## ScNi$_{2}$Si$_{2}$ (space group I4/mmm), temperature: 1600
PET-MAD corrected by r²SCAN, by classical dynamics results
mean linear thermal expansion coefficient from 300 to 1600 K by molecular dynamics with a DFT-corrected potential: 13.0 ×10⁻⁶ K⁻¹

## Ca$_{2}$RhCu$_{3}$ (space group Cm)
r2SCAN meta-GGA results
ΔE$_{f}$: -0.15 eV per atom

## Co$_{3}$N (space group P6$_{3}$22)
r2SCAN meta-GGA results
largest atom-resolved magnetic moment: 1.35 Bohr magnetons
net magnetization: 0.00 T
magnitude of the spin polarisation of the Fermi-level density of states: 0.00 %
energy advantage of parallel spin alignment over the best alternative arrangement: -21 meV per magnetic atom

## BaSrFe$_{4}$O$_{8}$ (space group P$\bar{3}$1m)
r²SCAN+U results
magnetic moment: 0.00 μB per atom